With DFT (r2SCAN), we obtain for the (10-10) surface of CaSb in P63/mmc (16.4 Å film) (remark: doubtful) a work function of 2.96 eV.
With DFT-LDA, we obtain for IrFeTi2 (110) in Fm-3m (slab thickness = 4.3 Å) a work function of 4.06 eV.
With WC, we obtain for Cu5Pt4 (001) in I4/mmm (slab thickness = 7.6 Å) a work function of 5.13 eV.
Calculations on the (10-11) surface of Sc4Co2Cu in R-3m (11.2 Å film) with HISS yield a work function of 3.01 eV.
With r2SCAN+SOC, we obtain for Sn2GaAu2 (010) in Cmc21 (slab thickness = 6.5 Å) (remark: doubtful: the k-mesh, or the interpolation on it, may be too coarse) a work function of 4.21 eV.
Calculations on Mo2V (001) in I4/mmm (slab thickness = 9.2 Å) with hybrid DFT (HSE06) yield a work function of 4.02 eV.
Calculations on a (101) slab of Ru2EuAs2 (thickness ≈ 8 Å, Si substituted for the outermost As) with hybrid DFT (HSE06) yield a work function of 4.61 eV.
With HISS, we obtain for Cu5RuTi6 (010) in Cmm2 (slab thickness = 19.6 Å) a work function of 4.23 eV.